Calculations on PbHf<sub>5</sub>C<sub>3</sub>Ge<sub>3</sub> in #156 with PBEsol yield a DOS near E<sub>F</sub> (about ±0.4 eV) of 0.516 states/eV per atom.